Q: What does r2SCAN meta-GGA give for Mg2CuGa2 (space group C2/m)?
A: The plasma frequency is 6.31 eV, the rms Fermi velocity is 8.97 ×10⁵ m/s, the resistivity times mean free path is 11.7 ×10⁻¹⁶ Ω m², the lowest plasma frequency is 5.58 eV, the highest plasma frequency is 6.77 eV and the resistivity times mean free path along best axis is 10.4 ×10⁻¹⁶ Ω m².

Task: estimate the r2SCAN+U shifted to the HSE06 gap result for MgCr2(PO4)2 (space group P-1).
Answer: refractive index at long wavelengths 1.69, electronic permittivity 2.86, refractive index at 589 nm 1.71, birefringence at long wavelengths 0.035, birefringence at 589 nm 0.037 and Abbe number 54

Task: estimate the r2SCAN meta-GGA result for CoNi2Cu (space group R-3m).
Answer: site moments (Co) 2.00 μB and site moments (Ni) 0.71 μB

Q: What does r2SCAN+rVV10 give for alpha-P4S4?
A: The bulk over shear modulus is 1.68, the longitudinal sound speed is 3.18 km/s, the transverse sound speed is 1.83 km/s, the mean sound speed is 2.03 km/s, the Debye temperature is 212 K and the minimum lattice thermal conductivity is 0.47 W/(m K).